TiHfSe4 [P-3m1] | GGA-PBE (remark: doubtful) | average DOS within approximately ±0.2 eV of the Fermi level: 0.163 states/eV per atom
CoPd [P-6m2] | LAK | average DOS within approximately ±0.2 eV of the Fermi level: 0.857 states/eV per atom | mean carrier speed at the Fermi energy: 3.637 10⁵ m/s | electron spin polarization in an energy window around E_F: -74.67 % | largest local magnetic moment (spin contribution): 2.122 Bohr magnetons [measured: CoPd (phase not stated): ordered moment 1.97 μB (for Co, neutron diffraction)]
trigonal AuCuIn2 [No. 164] | GGA-PBEsol | average DOS within approximately ±0.2 eV of the Fermi level: 0.425 states/eV per atom | mean carrier speed at the Fermi energy: 10.11 10⁵ m/s
hexagonal hafnium nitride [No. 186] | GGA-PBE | average DOS within approximately ±0.2 eV of the Fermi level: 0.705 states/eV per atom | mean carrier speed at the Fermi energy: 4.120 10⁵ m/s
AlB2-type titanium diboride [No. 191], strained +2.25% in shear between [0001] and [1-100] | AM05 | average DOS within approximately ±0.2 eV of the Fermi level: 0.129 states/eV per atom
MnFe2Ni [C2/m], -1% biaxial strain in the (001) plane | GGA-PBEsol (remark: doubtful) | average DOS within approximately ±0.2 eV of the Fermi level: 1.540 states/eV per atom | mean carrier speed at the Fermi energy: 2.344 10⁵ m/s | electron spin polarization in an energy window around E_F: -10.73 % | largest local magnetic moment (spin contribution): 1.365 Bohr magnetons | energy relative to the unstrained structure: 2.150 meV per atom | mean in-plane stress σ_∥ (positive = tensile): -3.365 GPa
cubic tantalum [No. 229] | vdW-DF-cx | average DOS within approximately ±0.2 eV of the Fermi level: 1.314 states/eV per atom | mean carrier speed at the Fermi energy: 6.095 10⁵ m/s
trigonal Nb2CN [No. 156], (0001) biaxial strain, ε = +1.5% | GGA-PBEsol | average DOS within approximately ±0.2 eV of the Fermi level: 0.637 states/eV per atom | mean in-plane stress σ_∥ (positive = tensile): 0.636 GPa
orthorhombic Si4GeSn3 [No. 35], (001) biaxial strain, ε = +0.8% | vdW-DF-C09 | average DOS within approximately ±0.2 eV of the Fermi level: 0.028 states/eV per atom
tetragonal AuInSe2 [No. 140] | GGA-PBE (remark: doubtful) | average DOS within approximately ±0.2 eV of the Fermi level: 0.189 states/eV per atom
tetragonal Ni2FeMo [No. 123] | PW91 | average DOS within approximately ±0.2 eV of the Fermi level: 0.800 states/eV per atom | mean carrier speed at the Fermi energy: 3.381 10⁵ m/s | electron spin polarization in an energy window around E_F: -27.21 % | largest local magnetic moment (spin contribution): 2.671 Bohr magnetons
cubic Zr3Ag [No. 221], (001) biaxial strain, ε = -1% | r²SCAN | average DOS within approximately ±0.2 eV of the Fermi level: 1.321 states/eV per atom | mean carrier speed at the Fermi energy: 2.702 10⁵ m/s | energy relative to the unstrained structure: 1.620 meV per atom | mean in-plane stress σ_∥ (positive = tensile): -1.156 GPa